First-principles data

compound	symmetry	case	functional	remark	result
In adatom defect in free-standing monolayer InSe	-	-	dielectric-dependent range-separated hybrid r²SCAN	-	most stable charge with Fermi level in mid gap 1 e; highest stable charge 1 e; lowest stable charge -1 e
amorphous SiO2 with 4.1 OH per nm², carrying the product of O-H* + Mo(PhEt)2 → O-Mo(PhEt)(PhEt·H)*	-	reaction Mo(PhEt)(PhEt·H)* + H2 → MoH(PhEt)(PhEt·H)* + H* (with that H on an atom that held the fragment), 1.45 nm² cell	HSE06-D3(BJ)//r²SCAN+rVV10	not checked against measurements; a product has no bond to the surface, and might desorb; a structure isn't fully relaxed; one patch of a glass that a learned potential made; other bonds change too; the precursor's own reaction is doubtful; the slab has a lower form	reaction energy (from the separated reactants to the adsorbed products) -0.29 eV
clean RuAl(110) slab	-	C atom (in C2H5; bonded to 3 H and C, and to Ru of the surface) of reacted ZnEt2 (split into C2H5Zn (on Ru) and C2H5 (on Ru)), coverage 1.00 per nm²	r²SCAN ΔSCF on r²SCAN+rVV10 geometries	its lab check passed, but had no case like this; other products may be lower	core-level C 1s binding energy (from the Fermi level, calibrated to one measured line) 285.12 eV
GaP	F-43m, No. 216	in tension along [110], other stresses relaxed	r2SCAN	on a k-mesh that may miss the band edges	calculated band gap (at 27.5% tensile strain) 0.00 eV; calculated band gap (at 30% tensile strain) 0.00 eV; calculated band gap (at 32.5% tensile strain) 0.00 eV
the gas-phase ion-pair formation e⁻ + AcOH → HOCO⁺ + CH3⁻ + e⁻	-	parent molecule: acetic acid	B2GP-PLYP-D3(BJ)//ωB97X-D3(BJ)	not checked against measurements	thermochemical threshold energy at 0 K 11.99 eV
gaseous SnH3Me	-	name: trihydrido(methyl)tin	binary-encounter-Bethe (BEB) theory on Hartree-Fock orbitals with an ωB97M-V threshold	not checked against measurements	total electron-impact ionization cross section at 100 eV 7.63 Å²; total electron-impact ionization cross section at 200 eV 5.69 Å²; total electron-impact ionization cross section at 500 eV 3.18 Å²; total electron-impact ionization cross section at 1000 eV 1.89 Å²
pair of neutral Mg and Sb atoms in vacuum	-	lowest electronic state found, head-on collision, by centre-of-mass energy	scalar-relativistic r²SCAN	not checked against measurements	distance of closest approach (at 1 eV) 2.104 Å; distance of closest approach (at 3 eV) 1.923 Å; distance of closest approach (at 10 eV) 1.635 Å; distance of closest approach (at 30 eV) 1.318 Å; distance of closest approach (at 100 eV) 1.012 Å; distance of closest approach (at 300 eV) 0.775 Å
monoclinic (P21/c) HfO2 with La on 12.5% of the cation sites, Ge on 6.25% of the cation sites and compensating vacancies on 3.12% of the O sites	-	stress-free, one quasi-random Hf26La4Ge2O62 cell	r²SCAN+rVV10	not checked against measurements; the monoclinic phase is strongly distorted	mean optical permittivity 4.52
WGe2	Pnma, No. 62	r2SCAN structure, axes b < a < c	PBEsol + Boltzmann transport with a constant mean free path	the same calculation in r2SCAN missed its lab check; a component's sign depends on the scattering that is assumed	ordinary weak-field Hall coefficient at 295 K (negative if electron-like) (field along a) 10.9 ×10⁻¹⁰ m³/C; ordinary weak-field Hall coefficient at 295 K (negative if electron-like) (field along b) -37.7 ×10⁻¹⁰ m³/C; ordinary weak-field Hall coefficient at 295 K (negative if electron-like) (field along c) 3.55 ×10⁻¹⁰ m³/C; ordinary weak-field Hall coefficient at 295 K (negative if electron-like) (averaged over directions) -7.75 ×10⁻¹⁰ m³/C
gaseous GeH3(OiPr)	-	name: isopropoxygermane	ωB97M-V//ωB97X-D3(BJ)	not checked against measurements; the ion is at best metastable	adiabatic electron affinity -0.63 eV; anion vertical detachment energy 1.24 eV
(0001)-oriented β-Si3N4 with surface concentrations of 6.0 × 10¹⁴ NH2/cm² and 6.0 × 10¹⁴ NH/cm²	-	Cl atom (bonded to Nb; accepting 2 H bonds from N; one of 5 alike) of intact adsorbed NbCl5, coverage 0.67 per nm²	r²SCAN ΔSCF on r²SCAN+rVV10 geometries	not checked against measurements	initial-state part of the Cl 2p3/2 shift (relative to Cl bonded to Nb in gaseous NbCl5, 2.32 Å from its heavy neighbour) -1.30 eV
Co_Si substitutional defect at the coincidence-site-lattice interface of Si-terminated CoSi2(111) and Ru(0001)	-	one antisite atom per 0.86 nm², matched at 7:13 surface cells, rotated by 5.2°, Ru strained by 2% and 2%	r2SCAN	not checked against measurements; an idealized interface, with no sites tried inside the Ru; the conductor would break within itself first	free-surface segregation energy from a substitutional site in bulk CoSi2 (negative if bound) (antisite atom on the CoSi2 fracture surface) -0.94 eV
Al	Fm-3m, No. 225	Pt substituting for Al at the unstable stacking fault for 1/6[11-2] slip on (111)	PBEsol on r²SCAN geometries	not checked against measurements	segregation energy (on the site nearest the fault plane, negative if bound) -0.009 eV; segregation energy (on the lowest site near the fault, negative if bound) -0.046 eV
clean Si(001)-2×1	-	reaction SiH2(g) → SiH2* (addition to dangling bonds; the Si atom bridges the two sites) at the two atoms of one dimer (bare Ge and bare Ge), 2.36 nm² cell	RPBE//r²SCAN+rVV10	not checked against measurements; a structure isn't fully relaxed	reaction energy (from the separated reactants to the product) -2.42 eV
Al cluster with 6 atoms on a free-standing MoS2 single layer containing V_S at one in 16 top S sites	-	lowest form found, unreacted with the surface	rev-vdW-DF2	the same calculation in r2SCAN+rVV10 missed its lab check	energy per atom relative to the bulk metal 0.73 eV; binding energy per atom against free atoms (positive if bound) 2.62 eV
wurtzite AlN with Sb on 25% of the cation sites	-	stress-free, one quasi-random Al36Sb12N48 cell	r²SCAN+rVV10	-	mean Born effective charge of Al (perpendicular to c) 2.77 e; mean Born effective charge of Al (along c) 2.89 e; mean Born effective charge of Sb (perpendicular to c) 3.18 e; mean Born effective charge of Sb (along c) 3.37 e; mean Born effective charge of N (perpendicular to c) -2.87 e; mean Born effective charge of N (along c) -3.01 e